{"compound": "ZrNiAl", "space_group": "#189", "method": "r2SCAN, from the Fermi surface", "direction-averaged plasma frequency [eV]": 2.84}